First-principles data

HfZrCN (space group P-6m2), 4 + 4 superlattice
functional: PET-MAD-S 1.6 (machine-learned potential)
volume: 12 Å^3/atom